[PBEsol+SOC] 2H-ZnSe, Zr-on-Zn substitution (Zr_{Zn}), substituted fraction x = 1/24 (remark: doubtful: the moment doesn't fit the electron count, so bands are partly filled on this k-mesh): total spin magnetic moment of the cell = 1.744 μ_B, max. atomic spin moment m_s = 0.969 μ_B, largest absolute orbital contribution to an atom's magnetic moment = 0.058 μ_B
[PBEsol+D3(BJ)] Sn4S5 in I4/m (remark: doubtful: it includes the strain energy of another functional's geometry): heat of formation = -0.55 eV per atom
[DFT-PBEsol] Ni2ZrSi2 in I4/mmm, Ge-on-Ni substitution (Ge_{Ni}), substituted fraction x = 1/10: substitutional energy = 1.98 eV
[DFT-PBEsol] HgSb2 in I41/amd, (110) facet, 4.1 Å thick film: surface formation energy = 0.21 J/m2
[hybrid DFT (HSE06)] ordered Sb2Se1.5Te1.5 in Immm, (001) facet, 10.8 Å thick film (remark: doubtful): DOS near E_F (about ±0.2 eV) = 0.296 states/eV per atom
[DFT-PBEsol] GdCu4In in F-43m, Hf substituting for Gd, 1 in 4: reflectivity at 589 nm = 68.25 %, RI at 589 nm = 3.351, k (589 nm) = 4.825, RI at 193 nm = 0.898, k (193 nm) = 2.097
[hybrid DFT (HSE06)] Ga7InPSb7 in Cm: theoretical largest energy gap near the Fermi level = 0.750 eV, theoretical E_gap (HOMO-LUMO) = 0.750 eV
[vdW-DF2] Sn2PdMg2 in I41/amd, (001) facet, 4.9 Å thick film: vacuum work function = 3.64 eV
[rVV10] VWS3Se in P3m1, P-on-S substitution (P_{S}) (site 1 of 6), substituted fraction x = 1/18: DOS near E_F (about ±0.4 eV) = 0.355 states/eV per atom, spin polarization P close to the Fermi level = -26.11 %, total spin magnetic moment of the cell = 5.13 μ_B, max. atomic spin moment m_s = 0.803 μ_B
[DFT (r2SCAN)] Cu2SiTe4 in P-42m, In substituting for Cu, 1 in 8: DOS near E_F (about ±0.4 eV) = 0.599 states/eV per atom
[r2SCAN+D3(BJ)] Sc4C2F3 in P-3m1, sheet, 2 layers: cleavage energy = 0.38 J/m2
[PBEsol+DMFT] Pt5Rh3 in I4/mmm, Zn-on-Pt substitution (Zn_{Pt}) (next to 8 Pt and 4 Rh), with 20% zinc: largest local d moment surviving at long times in the paramagnet = 0.143 μ_B, maximum equal-time d-shell moment = 1.302 μ_B
[hybrid DFT (HSE06)] GaTi2C MAX phase in P63/mmc, P-on-C substitution (P_{C}), substituted fraction x = 1/8: DOS near E_F (about ±0.4 eV) = 0.288 states/eV per atom
[r2SCAN+rVV10] RhCr8 in I4/mmm (remark: doubtful: a missing or small moment may come from starting with too little spin, or none): heat of formation = 0.28 eV per atom
[DFT-PBEsol] ordered In0.375Ga0.625N in Cm, neutral vacancy on the N sublattice (V_{N}) (site 4 of 6), 32-atom simulation cell, with respect to the elemental phases: formation energy = 2.30 eV
[r2SCAN-L] Ni2Rh2AsP in P4mm: DOS near E_F (about ±0.4 eV) = 0.260 states/eV per atom
[HSE12s] BaYPt2P2 in P-3m1, (11-20) surface, 4.1 Å film (remark: doubtful): DOS near E_F (about ±0.2 eV) = 0.349 states/eV per atom
[PET-OMat-S (machine-learned potential)] SnCuLa3S7 in P63, Ag-on-Cu substitution (Ag_{Cu}), substituted fraction x = 1/4: substitutional energy = 0.44 eV
[DFT (r2SCAN)] Mn2CaI6 in P-31m, Te-on-I substitution (Te_{I}), substituted fraction x = 1/18 (remark: doubtful: it includes the strain energy of another functional's geometry): substitutional energy = 1.84 eV
[PBEsol+DMFT] Al4AgCo2 in R-3m, (11-20) facet, 4.2 Å thick film: largest local d moment surviving at long times in the paramagnet = 0.838 μ_B, maximum equal-time d-shell moment = 1.532 μ_B, quasiparticle mass enhancement = 2.323
[vdW-DF2] orthorhombic SiSe2, vanadium-on-Si substitution, substituted fraction x = 1/12 (remark: doubtful: it includes the strain energy of another functional's geometry): substitutional energy = -0.93 eV
[SOGGA] Zr5GaSn3 in P63/mcm, Ta substituting for Zr (8-fold site), 1 in 20: DOS near E_F (about ±0.4 eV) = 0.611 states/eV per atom
[TASK] AgH4WNS4 in I-4: 50th-percentile optical transition energy = 5.590 eV
[PET-MAD-S 1.6 (machine-learned potential)] AgSrBa2 in R3m: compression modulus = 11 GPa
[DFT (r2SCAN)] RhCo2Al4 in R-3m, (10-11) surface, 10.4 Å film: vacuum work function = 4.04 eV
[r2SCAN+SOC] SrRh2As2 in P21/c, (001) surface, 16.7 Å film (remark: doubtful: it includes the strain energy of another functional's geometry): surface formation energy = 0.94 J/m2
[r2SCAN+rVV10] Al2ScLa in Fm-3m, Y-on-Sc substitution (Y_{Sc}), substituted fraction x = 1/8: substitutional energy = -0.06 eV
[DFT (r2SCAN)] BiSnCs in Cmc21: atomic volume = 44.1 Å³ per atom
[DFT (r2SCAN)] CuSr2 in I4/mcm, (101) facet, 10.3 Å thick film: surface formation energy = 0.39 J/m2
[mBEEF] BaAg2Te2 in Pnma, (010) surface, 6.9 Å film: EA = 3.09 eV
[vdW-DF3-opt2] AgCuSb in P4/nmm: c33 = 146.5 GPa, c44 = 13.62 GPa, Poisson's ratio from the Hill-averaged bulk and shear moduli = 0.393, aggregate compressional wave velocity V_P = 3.627 km/s, aggregate shear-wave velocity V_S = 1.526 km/s, Debye temperature Θ_D from the average sound velocity = 193.3 K
[PET-OMAD-S (machine-learned potential)] Nb3Ta3AsP5 in P1, neutral vacancy on the Ta sublattice (V_{Ta}) (next to 4 As and 2 P), 48-atom simulation cell, with respect to the elemental phases: formation energy = 2.70 eV